Crystal & Symmetry & System & Functional & Remark & Result \\
\hline
HgScAu2Si2 & P-6m2 & +4.5% biaxial strain in the (0001) plane, other dimensions held & PET-OMAD-S (machine-learned potential) & - & lowest q = 0 optical phonon frequency ν$_{opt}$ (minus sign if imaginary) 33.20 1/cm \\
AgLiTe & Pnma & on the lattice of NaLiTe & r²SCAN & without LO-TO splitting & highest-frequency Γ mode without LO–TO splitting 317 1/cm \\
CsLi2CeCl6 & R-3 & - & GGA-PBEsol & - & lowest q = 0 optical phonon frequency ν$_{opt}$ (minus sign if imaginary) 36.68 1/cm \\
tetragonal Ru$_{2}$Ge$_{3}$ & - & +3% (001) biaxial strain, out-of-plane dimension fixed & GGA-PBEsol & without LO-TO splitting & highest-frequency Γ mode without LO–TO splitting 297 1/cm \\
PNO & I2$_{1}$2$_{1}$2$_{1}$ & -1.6% uniaxial strain parallel to [100] & HSE06+BSE & - & binding energy E$_{bind}$ of the lowest momentum-direct exciton 0.988 eV; energy of the lowest optically active exciton 6.221 eV; n$_{BSE}$(589 nm) 1.866 \\
AlB$_{4}$P$_{3}$As$_{2}$ & R3m & - & GGA-PBEsol & - & bulk elastic modulus 128 GPa \\
AgHg$_{2}$LuSe$_{2}$S$_{2}$ & Cm & - & GGA-PBEsol & - & G$_{Hill}$ 9.71 GPa; Hill-averaged Young's modulus 26.39 GPa; Poisson's ratio from the Hill-averaged bulk and shear moduli 0.360; longitudinal wave velocity of the polycrystalline aggregate 2.484 km s⁻¹; transverse acoustic velocity v$_{T}$ in polycrystalline form 1.163 km s⁻¹; Θ$_{D}$ (elastic) 131.2 K \\
nickel metasilicate (NiSiO$_{3}$) & R3c & - & GGA-PBEsol & - & bulk elastic modulus 253 GPa \\